{"formula": "tetragonal Y2Rh2Au", "sg": "No. 127", "xc": "r2SCAN", "shear elastic modulus [GPa]": 31.8, "elastic modulus [GPa]": 87.5, "Poisson's coefficient ν": 0.38, "ρ [g/cm^3]": 9.61, "bulk modulus B [GPa]": 117, "A_U": 0.27}
{"formula": "rhombohedral MgMnCr2Se6", "sg": "No. 146", "xc": "r2SCAN", "shear elastic modulus [GPa]": 38.7, "elastic modulus [GPa]": 98.7, "Poisson's coefficient ν": 0.28, "ρ [g/cm^3]": 5.28, "bulk modulus B [GPa]": 73.3, "A_U": 0.20}
{"formula": "CoAuS2", "sg": "R-3m", "xc": "r2SCAN", "shear elastic modulus [GPa]": 48.6, "elastic modulus [GPa]": 128, "Poisson's coefficient ν": 0.32, "ρ [g/cm^3]": 7.89, "bulk modulus B [GPa]": 109, "A_U": 2.0}
{"formula": "orthorhombic La2Ni2Sn", "sg": "No. 65", "xc": "r2SCAN", "shear elastic modulus [GPa]": 19.5, "elastic modulus [GPa]": 53.6, "Poisson's coefficient ν": 0.37, "ρ [g/cm^3]": 7.45, "bulk modulus B [GPa]": 70.1, "A_U": 3.1}